Simulation summary

r²SCAN predicts that monoclinic Y6CSe3S2(010) (space group C2/m) (17.4 Å film) has an average distance from each atom to its closest neighbor of 2.635 angstrom, a z_max − z_min of the slab's atomic positions of 15.98 angstrom and a minimum nearest-neighbour distance of 2.398 angstrom.

OFR2 predicts that a Se(S) center (site 1 of 6) in orthorhombic ordered Cd0.875Zn0.125S (space group Amm2) (1 in 16) has a calculated largest gap near E_F of 1.159 eV and a calculated HOMO-LUMO gap of 1.159 eV.

r²SCAN gives monoclinic ordered In0.5Ga0.5Se0.25Te0.75 (space group Cm) an average DOS within approximately ±0.4 eV of the Fermi level of 0.379 states/eV per atom.

vdW-DF-C09 gives RuNbO4 (space group R-3m) an average DOS within approximately ±0.4 eV of the Fermi level of 0.752 states/eV per atom.